Relaxed structures from a DFT study of interstitial P in MgZn7Se8 (F-43m)

They can include metastable forms and reference structures, such as a clean host or a free molecule. Learned potentials proposed many of the starting structures, and made any amorphous part.

A periodic cell (Mg8PSe64Zn56, charge +3), relaxed in r2SCAN:
129
Lattice="-11.4043 0 11.4043 0 11.4043 11.4043 -11.4043 11.4043 0" pbc="T T T"
Mg -5.789 5.78 0.042
Zn -8.464 8.46 0.167
Zn -0.099 2.839 2.822
Zn -8.527 5.633 2.924
Zn -2.855 5.716 2.877
Zn -5.645 8.498 2.912
Zn -8.478 11.247 2.929
Zn -5.806 2.94 2.994
Zn -11.227 8.386 3.018
Zn -14.309 11.506 3.022
Se -4.25 4.257 4.303
Se -7.109 7.092 4.311
Se -12.799 12.821 4.323
Se -9.953 9.935 4.352
Mg -5.787 11.362 5.62
Zn -8.545 2.829 5.737
Zn -5.69 5.674 5.734
Zn -2.842 8.543 5.711
Zn -14.261 8.565 5.727
Zn -8.6 14.251 5.687
Mg -11.394 17.095 5.705
Zn -8.527 8.482 5.771
Zn -11.399 11.367 5.772
Zn -14.254 14.25 5.756
Se -4.249 7.104 7.147
Se -9.982 12.82 7.14
Se -7.116 4.246 7.157
Se -9.952 7.116 7.189
Se -7.162 9.936 7.185
Se -12.838 9.957 7.151
Se -15.639 12.833 7.172
Se -12.842 15.632 7.176
Zn -11.399 2.953 8.455
Zn -5.795 8.419 8.468
Zn -5.78 14.29 8.518
Zn -8.53 0.087 8.563
Zn -8.544 5.672 8.573
Zn -11.404 8.528 8.562
Zn -17.12 8.588 8.582
Zn -0.076 8.577 8.572
Zn -14.245 11.398 8.581
Zn -8.58 11.392 8.566
Zn -17.069 14.249 8.559
Zn -11.408 14.233 8.58
Zn -14.254 17.055 8.559
Zn -8.599 17.119 8.557
Se -9.962 9.934 9.942
Se -10.014 4.254 9.989
Se -12.854 7.121 9.974
Se -7.166 7.134 9.983
Se -15.674 9.967 9.997
Se -4.267 10.001 9.971
Se -18.496 12.806 10.002
Se -12.859 12.846 9.961
Se -7.154 12.84 9.966
Se -15.635 15.631 9.972
Se -9.983 15.669 9.989
Se -12.799 18.485 9.983
Zn -8.536 2.842 11.312
Zn -14.401 3.141 11.326
Mg -2.67 11.506 11.312
Zn -14.299 19.794 11.309
Zn -11.421 5.732 11.399
Zn -14.252 8.546 11.419
Zn -8.594 8.548 11.395
P -22.666 11.337 11.431
Zn -17.068 11.378 11.431
Mg -11.412 11.383 11.417
Zn -5.848 11.399 11.41
Zn -14.243 14.227 11.413
Zn -8.585 14.241 11.417
Zn -11.405 17.04 11.439
Mg -17.116 17.061 11.43
Se -12.86 4.281 12.809
Se -10.007 7.132 12.827
Se -7.174 9.969 12.837
Se -21.361 12.638 12.827
Se -15.673 12.81 12.841
Se -4.274 12.836 12.812
Se -15.637 7.141 12.876
Se -18.461 9.931 12.88
Se -12.878 9.938 12.87
Se -9.966 12.859 12.869
Se -18.632 15.598 12.857
Se -7.165 15.62 12.871
Se -12.838 15.655 12.85
Se -9.954 18.45 12.875
Se -15.651 18.586 12.872
Se -12.652 21.343 12.864
Zn -8.593 5.703 14.237
Zn -5.754 8.557 14.247
Zn -17.12 14.227 14.22
Zn -14.264 17.082 14.241
Zn -11.434 8.554 14.258
Zn -14.25 11.391 14.265
Zn -8.596 11.412 14.259
Zn -11.405 14.242 14.279
Se -18.63 12.868 15.6
Se -21.395 15.598 15.58
Se -15.736 15.699 15.637
Se -12.899 18.574 15.635
Se -15.649 21.332 15.622
Se -12.861 7.152 15.667
Se -15.63 9.931 15.672
Se -10.008 9.98 15.678
Se -12.853 12.832 15.69
Se -7.17 12.821 15.677
Se -9.949 15.611 15.689
Se -18.58 18.541 15.668
Zn -8.593 8.569 17.105
Zn -11.42 11.411 17.084
Zn -14.299 14.289 17.051
Zn -17.146 17.122 17.091
Mg -11.418 17.11 17.095
Mg -17.115 22.774 17.146
Se -15.817 12.929 18.421
Se -18.609 15.71 18.498
Se -12.931 15.693 18.518
Se -15.735 18.574 18.511
Se -12.85 10.01 18.551
Se -10.014 12.816 18.562
Se -21.394 18.622 18.607
Se -18.63 21.35 18.611
Zn -14.383 11.51 19.693
Zn -14.296 17.165 19.925
Se -13.204 13.165 21.084
Se -15.822 15.795 21.279
Se -18.626 18.605 21.341
Se -21.322 21.349 21.565

A periodic cell (Mg4PSe32Zn28, charge +3), relaxed in r2SCAN:
65
Lattice="0 11.4043 0 -11.4043 0 0 0 0 11.4043" pbc="T T T"
Zn -5.785 0.042 0.098
Mg -0.041 0.069 0.091
Zn -8.581 2.831 0.057
Zn -2.881 2.799 0.052
Mg -5.791 5.729 0.098
Zn -8.518 8.543 0.051
Zn -2.963 8.649 0.056
Zn -11.186 5.447 0.218
Se -1.459 4.251 1.448
Se -9.984 7.13 1.44
Se -4.316 1.441 1.468
Se -9.982 1.5 1.542
Se -7.22 4.237 1.523
Se -4.254 7.169 1.469
Se -1.485 9.945 1.467
Se -7.172 9.987 1.477
Zn -2.859 0.031 2.819
Zn -2.889 5.692 2.826
Zn -5.744 8.546 2.821
Zn -0.016 8.57 2.821
Zn -8.578 0.026 2.888
Zn -5.751 2.838 2.884
Zn -0.015 2.874 2.95
Zn -8.603 5.674 2.915
Se -1.481 7.166 4.19
Se -4.386 10.078 4.166
Se -1.451 1.385 4.317
Se -7.23 1.502 4.288
Se -4.248 4.242 4.275
Se -10.031 4.312 4.345
Se -7.129 7.134 4.291
Se -9.967 9.924 4.275
Zn -2.998 8.621 5.297
Zn -5.911 5.449 5.492
Zn -11.262 0.061 5.577
Zn -2.887 2.786 5.728
Zn -8.634 2.873 5.733
Zn -8.519 8.565 5.728
Mg -5.784 0.067 5.753
Mg -0.093 5.79 5.805
Se -10.007 1.388 7.167
Se -4.262 1.447 7.204
Se -1.472 4.169 7.178
Se -7.136 4.254 7.172
Se -9.887 7.167 7.196
Se -4.156 7.236 7.234
Se -7.163 9.943 7.195
Se -1.531 9.881 7.241
P -1.889 7.603 7.601
Zn -8.514 0.027 8.572
Zn -5.747 2.79 8.588
Zn -0.019 2.793 8.595
Zn -8.519 5.693 8.598
Zn -2.971 0.041 8.689
Zn -2.956 5.269 8.661
Zn -10.996 8.62 8.714
Zn -5.75 8.648 8.673
Se -1.523 7.233 9.87
Se -7.16 1.435 10.03
Se -1.491 1.454 9.977
Se -9.967 4.241 9.959
Se -7.163 7.169 9.966
Se -4.389 4.163 10.095
Se -4.358 10.04 10.068
Se -9.861 10.077 10.099

A periodic cell (Mg4PSe32Zn28, charge +3), relaxed in r2SCAN with forces of up to 0.10 eV/Å left:
65
Lattice="0 11.4043 0 -11.4043 0 0 0 0 11.4043" pbc="T T T"
Zn -8.516 2.773 0.036
Zn -2.776 2.776 0.036
Zn -0.034 5.672 0.003
Zn -2.762 8.523 0.039
Zn -8.714 8.707 0.067
Se -4.234 1.384 1.413
Se -7.137 4.224 1.415
Se -1.397 4.247 1.418
Se -9.966 7.102 1.367
Se -4.222 7.149 1.406
Se -7.099 9.955 1.355
Se -9.917 1.412 1.466
Se -1.396 9.922 1.469
Zn -11.399 2.811 2.817
Zn -5.67 2.808 2.753
Zn -8.55 5.666 2.75
Zn -2.817 5.704 2.764
Zn -5.661 8.541 2.761
Zn -8.53 11.344 2.822
Zn -2.804 11.377 2.829
Zn -11.369 8.528 2.854
Se -7.13 1.452 4.183
Se -4.138 4.149 4.156
Se -9.955 4.271 4.177
Se -7.134 7.132 4.165
Se -1.465 7.129 4.213
Se -4.273 9.95 4.182
Se -1.377 1.38 4.262
Se -9.924 9.929 4.276
Zn -5.798 5.419 5.154
Zn -8.828 2.588 5.396
Zn -2.766 8.672 5.514
Mg -5.676 0.024 5.663
Zn -2.774 2.762 5.719
Mg -0.021 5.67 5.675
Zn -8.512 8.525 5.706
Zn -11.388 11.338 5.671
Se -9.986 1.407 7.114
Se -4.229 1.448 7.142
Se -1.464 4.24 7.144
Se -9.983 7.167 7.125
Se -7.136 9.988 7.141
Se -1.454 9.953 7.103
Se -6.966 4.419 7.186
Se -4.328 7.085 7.251
P -6.602 6.682 7.478
Zn -8.524 0.038 8.546
Zn -2.801 0.043 8.526
Zn -0.039 2.828 8.513
Zn -0.04 8.554 8.529
Zn -5.564 2.805 8.624
Zn -5.527 8.961 8.599
Zn -2.783 5.596 8.658
Zn -8.966 5.722 8.719
Se -7.073 7.106 9.789
Se -7.098 1.44 9.947
Se -1.414 1.439 9.93
Se -9.945 9.956 9.859
Se -4.167 4.178 10.001
Se -1.399 7.116 9.963
Se -10.04 4.153 10.052
Se -4.128 10.075 10.076
Zn -5.685 0.039 11.398
Mg -5.635 5.636 11.389
Mg -11.376 11.386 11.391

A periodic cell (Mg8PSe64Zn56, atomic moments summing to 0.5 μB), relaxed in r2SCAN:
129
Lattice="-11.4043 0 11.4043 0 11.4043 11.4043 -11.4043 11.4043 0" pbc="T T T"
Mg -5.685 5.686 0.027
Zn -8.433 8.495 0.087
Zn -2.841 0.01 2.836
Zn -0.008 2.84 2.832
Zn -5.745 8.522 2.822
Zn -11.391 8.568 2.837
Zn -5.681 2.851 2.856
Zn -2.844 5.683 2.852
Se -4.265 4.268 4.288
Se -7.144 7.112 4.28
Se -9.977 9.981 4.276
Se -12.827 12.827 4.278
Zn -3.022 8.396 5.571
Zn -8.453 2.941 5.689
Mg -11.404 5.705 5.705
Zn -5.726 5.672 5.698
Zn -14.238 8.563 5.686
Zn -8.554 8.557 5.707
Mg -17.094 11.404 5.703
Zn -11.403 11.405 5.704
Zn -14.247 14.246 5.717
Zn -8.569 14.253 5.686
Mg -11.411 17.085 5.711
Se -12.826 9.978 7.132
Se -9.975 12.828 7.132
Se -7.099 4.301 7.175
Se -4.355 7.051 7.153
Se -9.949 7.162 7.166
Se -7.158 9.946 7.167
Se -15.642 12.857 7.175
Se -12.856 15.634 7.179
Zn -14.258 5.713 8.56
Zn -8.578 5.705 8.575
Zn -17.083 8.547 8.559
Zn -5.74 8.538 8.577
Zn -11.404 8.556 8.558
Zn -19.89 11.425 8.591
Zn -14.246 11.399 8.565
Zn -8.546 11.412 8.56
Zn -3.229 11.537 8.632
Zn -11.392 14.242 8.571
Zn -17.076 14.264 8.579
Zn -5.802 14.366 8.585
Zn -14.247 17.103 8.554
Zn -8.52 17.074 8.578
Zn -11.084 19.774 8.732
Se -9.944 9.948 9.949
Se -10.004 4.264 9.989
Se -12.83 7.133 9.986
Se -7.189 7.144 9.977
Se -15.67 9.974 9.993
Se -18.491 12.854 10.023
Se -12.856 12.855 9.959
Se -7.157 12.854 10.003
Se -15.617 15.651 9.976
Se -9.978 15.681 9.992
Se -12.807 18.551 9.97
Se -4.403 9.96 10.092
Zn -8.567 2.863 11.421
Zn -11.413 5.705 11.414
Zn -14.253 8.551 11.42
Zn -8.573 8.556 11.419
Zn -2.842 8.578 11.405
Zn -17.072 11.413 11.433
Mg -11.397 11.4 11.415
Zn -14.237 14.247 11.428
Zn -8.573 14.265 11.437
Mg -17.104 17.102 11.417
Zn -11.404 17.106 11.416
Zn -5.765 11.433 11.466
Se -12.84 4.267 12.823
Se -9.991 7.122 12.845
Se -21.391 12.848 12.821
Se -4.271 12.84 12.83
Se -12.812 15.672 12.85
Se -9.966 18.522 12.839
Se -12.847 21.364 12.847
Se -15.639 7.151 12.874
Se -12.86 9.947 12.874
Se -18.509 10.003 12.858
Se -7.143 9.967 12.85
Se -15.652 12.833 12.865
Se -9.958 12.863 12.886
Se -18.567 15.647 12.873
Se -7.159 15.643 12.882
Se -15.625 18.56 12.855
Zn -19.991 11.419 14.232
Zn -8.524 11.424 14.236
Zn -17.08 19.962 14.241
Zn -11.41 8.565 14.258
Zn -14.244 11.384 14.287
Zn -11.417 14.243 14.294
Zn -17.108 14.258 14.267
Zn -19.959 17.107 14.264
Zn -14.237 17.109 14.255
Zn -8.563 17.095 14.265
Se -12.857 7.145 15.647
Se -15.735 9.937 15.571
Se -9.894 9.949 15.627
Se -18.593 12.866 15.628
Se -7.138 12.872 15.647
Se -21.367 15.642 15.631
Se -12.846 18.572 15.639
Se -15.634 21.357 15.639
Se -12.809 12.797 15.741
Se -9.943 15.644 15.66
Se -15.656 15.674 15.672
Se -18.499 18.523 15.663
Zn -11.073 11.571 16.978
Mg -17.127 11.411 17.087
Zn -14.256 14.26 17.141
Zn -17.073 17.106 17.091
Zn -19.902 19.943 17.108
P -13.874 10.022 18.472
Se -15.829 13.026 18.538
Se -18.56 15.712 18.493
Se -21.263 18.482 18.533
Se -15.663 18.538 18.523
Se -9.807 12.97 18.561
Se -12.861 15.656 18.573
Se -18.545 21.347 18.576
Se -11.785 10.376 18.972
Zn -11.425 14.238 19.953
Se -12.948 12.841 21.301
Se -15.65 15.663 21.354
Se -18.522 18.535 21.357
Se -21.159 21.329 21.495
Mg -11.426 11.386 22.717
Zn -14.251 14.255 22.788

A periodic cell (Mg8PSe64Zn56, atomic moments summing to 0.5 μB), relaxed in r2SCAN:
129
Lattice="-11.4043 0 11.4043 0 11.4043 11.4043 -11.4043 11.4043 0" pbc="T T T"
Zn -8.561 8.544 0.018
Mg -11.398 11.405 0.006
Zn -5.715 8.551 2.852
Zn -8.587 11.4 2.871
Se -4.29 4.261 4.244
Se -10.07 9.98 4.219
Se -12.874 12.849 4.232
Se -7.121 7.097 4.273
Zn -8.637 8.46 5.597
Zn -2.874 2.851 5.684
Zn -5.711 5.653 5.696
Zn -2.851 8.551 5.713
Zn -11.456 11.436 5.661
P -7.952 10.275 6.799
Se -7.119 4.244 7.134
Se -4.178 6.987 7.099
Se -12.831 9.988 7.116
Se -10.182 13.021 7.067
Se -12.899 15.665 7.137
Se -9.956 7.124 7.168
Se -15.645 12.859 7.16
Se -6.042 10.258 7.846
Zn -8.541 5.676 8.541
Zn -11.398 8.564 8.535
Zn -8.825 11.612 8.492
Zn -5.709 14.239 8.541
Zn -11.396 2.854 8.566
Zn -14.264 5.706 8.558
Zn -17.109 8.548 8.562
Zn -19.96 11.396 8.573
Zn -14.251 11.407 8.559
Zn -2.84 11.401 8.583
Zn -17.091 14.24 8.574
Zn -11.505 14.346 8.601
Zn -14.215 17.048 8.606
Zn -8.561 17.101 8.561
Zn -11.408 19.943 8.572
Zn -5.326 8.211 8.802
Se -9.956 9.962 9.935
Se -7.176 12.82 9.939
Se -9.961 4.273 9.984
Se -12.831 7.139 9.966
Se -7.139 7.117 9.96
Se -15.687 9.983 9.986
Se -18.531 12.823 9.998
Se -12.884 12.873 9.975
Se -15.644 15.626 9.983
Se -9.984 15.68 9.994
Se -12.799 18.491 10.01
Se -4.07 9.917 10.168
Zn -5.698 11.379 11.342
Zn -11.397 5.716 11.385
Zn -14.261 8.552 11.406
Zn -8.524 8.584 11.375
Zn -17.113 11.398 11.434
Mg -11.413 11.403 11.416
Zn -8.54 14.248 11.39
Zn -19.955 14.255 11.419
Mg -17.106 17.065 11.447
Zn -11.383 17.084 11.437
Mg -5.705 17.102 11.403
Zn -14.271 14.239 11.463
Zn -14.122 19.872 11.541
Se -12.833 4.288 12.809
Se -9.959 7.147 12.797
Se -7.105 9.977 12.816
Se -4.299 12.831 12.787
Se -15.659 7.163 12.864
Se -12.875 9.946 12.869
Se -18.555 9.977 12.854
Se -15.7 12.819 12.877
Se -21.351 12.868 12.868
Se -9.937 12.865 12.858
Se -18.566 15.627 12.893
Se -7.17 15.644 12.851
Se -12.824 15.666 12.857
Se -15.633 18.524 12.89
Se -9.979 18.521 12.854
Se -12.826 21.372 12.904
Zn -11.415 2.866 14.238
Zn -14.257 5.707 14.247
Zn -8.55 5.723 14.238
Zn -11.395 8.558 14.241
Zn -8.547 11.401 14.244
Zn -2.887 11.417 14.224
Zn -5.716 14.242 14.224
Zn -11.431 19.932 14.246
Zn -17.092 19.95 14.25
Zn -14.254 11.393 14.281
Zn -17.121 14.25 14.301
Zn -11.391 14.24 14.269
Zn -14.252 17.075 14.286
Zn -8.55 17.085 14.255
Se -12.865 7.17 15.634
Se -7.156 12.854 15.641
Se -21.362 15.677 15.615
Se -15.641 21.348 15.639
Se -15.655 9.926 15.652
Se -9.972 9.976 15.683
Se -12.823 12.828 15.695
Se -18.599 12.863 15.675
Se -9.937 15.635 15.654
Se -15.675 15.666 15.703
Se -18.522 18.53 15.678
Se -12.864 18.546 15.655
Mg -11.414 5.71 17.101
Zn -11.408 11.393 17.122
Mg -17.015 11.491 17.072
Zn -8.554 14.234 17.109
Zn -19.991 14.3 17.098
Zn -14.195 14.301 17.123
Zn -17.106 17.1 17.113
Mg -11.398 17.093 17.101
Zn -19.957 19.948 17.111
Zn -14.249 19.955 17.1
Mg -17.108 22.797 17.111
Se -9.979 12.82 18.547
Se -18.541 15.679 18.533
Se -15.68 18.534 18.529
Se -12.838 9.963 18.553
Se -15.56 12.938 18.567
Se -12.829 15.677 18.589
Se -21.356 18.558 18.573
Se -18.571 21.343 18.576
Se -15.662 15.647 21.34
Se -12.846 12.871 21.362
Se -18.576 18.563 21.357
Se -21.355 21.336 21.366
Zn -14.258 14.267 22.794

A periodic cell (Mg8PSe64Zn56, atomic moments summing to 0.5 μB), relaxed in r2SCAN with forces of up to 0.12 eV/Å left:
129
Lattice="-11.4043 0 11.4043 0 11.4043 11.4043 -11.4043 11.4043 0" pbc="T T T"
Mg -5.697 5.693 0.004
Zn -0.009 2.831 2.834
Zn -5.683 2.833 2.866
Zn -8.457 5.671 2.933
Zn -2.85 5.699 2.852
Se -9.999 9.986 4.236
Se -12.847 12.815 4.25
Se -4.276 4.273 4.28
Se -7.1 7.154 4.299
Mg -5.682 0.01 5.686
Zn -2.853 2.833 5.677
Zn -5.731 5.683 5.682
Zn -2.836 8.531 5.724
Zn -8.589 8.567 5.673
Zn -11.414 11.405 5.672
Se -7.146 4.265 7.116
Se -4.359 7.136 7.065
Se -12.828 9.98 7.116
Se -7.203 9.96 7.13
Se -9.992 12.834 7.098
Se -12.869 15.634 7.141
Se -9.946 7.161 7.151
Se -15.647 12.868 7.151
Zn -3.018 5.552 8.418
Zn -8.43 0.104 8.515
Zn -5.736 2.824 8.528
Zn -14.254 5.703 8.55
Zn -8.552 5.705 8.548
Zn -17.101 8.559 8.544
Zn -11.405 8.555 8.544
Zn -5.754 8.575 8.528
Zn -14.26 11.404 8.538
Zn -8.58 11.415 8.536
Zn -11.418 14.239 8.538
Zn -11.4 2.847 8.563
Zn -2.865 11.422 8.58
Se -7.166 7.163 9.944
Se -9.945 9.945 9.94
Se -4.422 10.096 9.95
Se -12.864 12.859 9.937
Se -7.153 12.853 9.95
Se -15.74 15.573 9.946
Se -9.906 15.607 9.942
Se -9.978 4.277 9.977
Se -12.828 7.128 9.975
Se -15.674 9.979 9.975
Se -18.498 12.862 10.009
P -13.853 18.49 10.004
Se -11.755 18.969 10.345
Zn -8.583 2.843 11.413
Zn -11.405 5.704 11.404
Mg -5.731 5.688 11.409
Zn -19.886 8.581 11.426
Zn -14.252 8.552 11.405
Zn -8.553 8.56 11.409
Zn -17.066 11.424 11.414
Mg -11.405 11.402 11.402
Zn -5.784 11.477 11.42
Zn -8.526 14.233 11.422
Zn -2.853 14.246 11.405
Zn -14.241 14.28 11.376
Mg -11.421 22.731 11.382
Zn -3.22 8.644 11.51
Zn -11.089 16.972 11.558
Se -12.833 4.274 12.826
Se -9.98 7.13 12.831
Se -7.161 10.006 12.848
Se -21.383 12.831 12.84
Se -4.283 12.828 12.829
Se -15.643 12.854 12.836
Se -12.814 15.734 12.796
Se -12.94 21.298 12.82
Se -15.644 7.159 12.867
Se -12.863 9.944 12.868
Se -18.476 10.005 12.854
Se -9.962 12.88 12.866
Se -18.593 15.632 12.864
Se -7.136 15.627 12.878
Se -15.813 18.545 12.998
Se -9.806 18.54 12.963
Zn -19.954 11.423 14.238
Zn -2.848 11.385 14.224
Zn -17.101 14.268 14.244
Zn -11.425 14.288 14.248
Zn -11.417 19.948 14.209
Zn -8.571 5.69 14.251
Zn -17.07 8.567 14.276
Zn -11.398 8.56 14.263
Zn -5.787 8.588 14.334
Zn -14.246 11.413 14.262
Zn -8.58 11.427 14.27
Zn -14.262 17.143 14.251
Se -12.86 7.159 15.649
Se -18.561 12.869 15.632
Se -21.367 15.629 15.633
Se -9.946 15.653 15.647
Se -12.857 18.572 15.637
Se -15.648 21.359 15.642
Se -15.615 9.954 15.673
Se -9.993 9.996 15.695
Se -12.825 12.85 15.678
Se -7.164 12.866 15.653
Se -15.668 15.681 15.671
Se -18.563 18.517 15.691
Mg -11.405 5.698 17.095
Zn -8.52 8.583 17.071
Mg -17.112 11.41 17.1
Zn -11.422 11.43 17.119
Zn -19.95 14.262 17.088
Zn -14.254 14.265 17.103
Zn -8.57 14.255 17.097
Zn -17.092 17.117 17.09
Mg -11.411 17.108 17.105
Zn -14.257 19.967 17.089
Se -9.97 12.838 18.532
Se -18.513 15.678 18.51
Se -21.263 18.543 18.477
Se -15.672 18.535 18.524
Se -18.534 21.367 18.541
Se -12.816 9.973 18.565
Se -15.639 12.861 18.554
Se -12.858 15.641 18.572
Zn -11.059 8.768 19.766
Zn -17.093 14.264 19.938
Zn -19.923 17.106 19.949
Se -15.642 15.641 21.347
Se -18.55 18.566 21.348
Se -21.151 21.499 21.345
Se -12.852 12.852 21.362

A periodic cell (Mg8PSe64Zn56, charge +2, atomic moments summing to 0.6 μB), relaxed in r2SCAN:
129
Lattice="-11.4043 0 11.4043 0 11.4043 11.4043 -11.4043 11.4043 0" pbc="T T T"
Mg -5.678 5.663 0.032
P -4.561 3.511 2.148
Zn -8.782 5.862 2.924
Zn -11.441 8.583 2.882
Zn -14.104 11.298 3.015
Se -7.164 7.15 4.245
Se -4.09 4.204 4.269
Se -9.962 9.966 4.276
Se -12.708 12.797 4.302
Mg -11.443 5.714 5.735
Zn -14.236 8.529 5.742
Zn -8.576 8.571 5.732
Mg -17.07 11.381 5.72
Mg -5.704 11.402 5.701
Zn -5.869 5.812 5.787
Zn -11.334 11.351 5.76
Zn -14.123 14.087 5.783
Se -7.137 4.248 7.137
Se -4.293 7.118 7.105
Se -12.812 9.96 7.145
Se -9.957 12.827 7.145
Se -12.881 15.65 7.146
Se -9.945 7.157 7.166
Se -7.162 9.947 7.165
Se -15.637 12.833 7.183
Zn -11.389 2.876 8.541
Zn -11.444 14.223 8.52
Zn -14.252 5.716 8.558
Zn -8.558 5.726 8.562
Zn -2.876 5.691 8.553
Zn -17.108 8.545 8.562
Zn -11.392 8.546 8.565
Zn -5.726 8.563 8.559
Zn -19.942 11.388 8.565
Zn -14.235 11.366 8.578
Zn -8.566 11.383 8.554
Zn -17.091 14.24 8.576
Se -7.151 7.161 9.948
Se -12.873 12.854 9.943
Se -15.649 15.639 9.947
Se -10.073 15.718 9.894
Se -9.952 4.275 9.964
Se -12.822 7.127 9.979
Se -9.944 9.941 9.952
Se -15.682 9.961 9.982
Se -4.289 10.005 9.994
Se -18.524 12.819 9.978
Se -7.152 12.859 9.973
Se -12.87 18.549 9.953
Zn -8.779 14.184 11.247
Zn -14.065 2.926 11.269
Zn -5.83 11.346 11.333
Zn -11.332 5.752 11.357
Zn -14.252 8.549 11.391
Zn -2.878 8.544 11.407
Zn -19.938 8.558 11.387
Zn -8.552 8.553 11.387
Mg -22.774 11.384 11.413
Zn -17.094 11.4 11.406
Mg -11.443 11.372 11.39
Zn -14.259 14.244 11.407
Zn -19.937 14.26 11.398
Mg -17.106 17.098 11.409
Zn -11.463 17.122 11.387
Se -7.617 15.867 12.648
Se -12.72 4.296 12.807
Se -9.949 7.142 12.831
Se -18.527 9.973 12.825
Se -15.682 12.825 12.833
Se -12.846 15.683 12.828
Se -10.072 18.611 12.79
Se -12.874 21.348 12.849
Se -15.64 7.153 12.876
Se -12.881 9.927 12.865
Se -7.132 9.974 12.858
Se -21.316 12.848 12.852
Se -10.003 12.836 12.86
Se -4.054 12.795 12.874
Se -18.56 15.643 12.866
Se -15.651 18.56 12.868
Zn -14.079 5.827 14.177
Zn -17.095 8.579 14.241
Zn -11.395 8.56 14.229
Zn -8.676 11.31 14.228
Zn -14.259 11.403 14.249
Zn -22.723 14.258 14.246
Zn -6.787 14.331 14.183
Zn -19.938 11.399 14.263
Zn -17.104 14.254 14.258
Zn -11.449 14.255 14.254
Zn -19.938 17.112 14.252
Zn -14.26 17.107 14.267
Zn -17.095 19.935 14.267
Se -15.651 9.944 15.645
Se -12.813 7.191 15.683
Se -10.014 9.94 15.71
Se -12.846 12.823 15.686
Se -18.558 12.859 15.651
Se -10.003 15.648 15.673
Se -21.316 15.651 15.657
Se -15.681 15.676 15.685
Se -18.524 18.531 15.689
Se -12.872 18.567 15.657
Se -15.636 21.323 15.672
Se -7.347 12.755 15.751
Zn -14.265 8.572 17.099
Zn -11.438 11.399 17.108
Zn -19.938 14.246 17.114
Zn -14.261 14.26 17.109
Mg -22.777 17.091 17.119
Zn -17.095 17.105 17.111
Zn -19.944 19.946 17.121
Zn -8.676 14.279 17.199
Se -12.851 9.967 18.541
Se -18.527 15.683 18.537
Se -15.683 18.526 18.548
Se -10.012 12.794 18.565
Se -15.654 12.862 18.565
Se -12.88 15.643 18.583
Se -21.344 18.567 18.572
Se -18.556 21.347 18.564
Zn -14.267 11.411 19.94
Zn -17.099 14.265 19.933
Zn -11.403 8.555 19.953
Zn -19.94 17.126 19.951
Se -12.804 12.822 21.311
Se -21.34 21.335 21.343
Se -15.636 15.627 21.353
Se -18.54 18.541 21.371

A periodic cell (Mg4PSe32Zn28, charge +1), relaxed in r2SCAN:
65
Lattice="0 11.4043 0 -11.4043 0 0 0 0 11.4043" pbc="T T T"
Zn -5.705 11.399 0.034
Mg -5.621 5.504 0.194
Se -7.658 4.405 1.279
Se -3.955 1.408 1.418
Se -1.306 4.287 1.408
Se -10.009 7.224 1.409
Se -1.468 9.929 1.44
Se -9.972 1.385 1.454
Se -4.197 7.134 1.497
Se -7.08 9.966 1.462
P -4.716 3.466 2.253
Zn -2.629 5.814 2.815
Zn -0.018 8.589 2.846
Zn -8.66 11.261 2.828
Zn -11.36 2.83 2.858
Zn -6.778 2.843 2.859
Zn -8.737 5.825 2.933
Zn -5.656 8.523 2.87
Zn -2.721 11.306 2.981
Se -1.307 1.369 4.317
Se -9.975 4.236 4.306
Se -3.935 4.285 4.302
Se -7.091 7.082 4.268
Se -1.371 7.214 4.308
Se -9.968 9.882 4.323
Se -4.221 9.919 4.278
Se -7.429 1.272 4.416
Zn -5.691 5.655 5.701
Zn -8.49 8.509 5.745
Zn -2.834 8.53 5.747
Mg -5.665 11.384 5.714
Zn -2.704 2.7 5.798
Zn -8.659 2.86 5.832
Mg -11.378 5.718 5.772
Zn -11.342 11.322 5.759
Se -7.083 4.23 7.129
Se -4.27 7.083 7.121
Se -9.974 1.365 7.206
Se -4.215 1.415 7.177
Se -1.46 4.247 7.171
Se -9.873 7.136 7.204
Se -7.101 9.917 7.181
Se -1.398 9.936 7.164
Zn -0.011 2.839 8.512
Zn -5.657 2.822 8.566
Zn -8.452 5.707 8.59
Zn -2.857 5.685 8.582
Zn -11.356 8.518 8.576
Zn -5.693 8.501 8.6
Zn -8.499 11.352 8.586
Zn -2.832 11.354 8.57
Se -1.375 1.39 9.889
Se -10.01 4.287 9.873
Se -7.098 1.425 10.004
Se -4.203 4.196 9.963
Se -7.028 7.057 10.041
Se -1.415 7.116 9.977
Se -9.876 9.89 9.961
Se -4.27 9.98 10.018
Zn -8.741 2.757 11.261
Zn -2.636 2.883 11.29
Zn -11.336 5.727 11.375
Zn -8.452 8.507 11.393
Zn -2.857 8.514 11.402
Mg -11.38 11.325 11.379
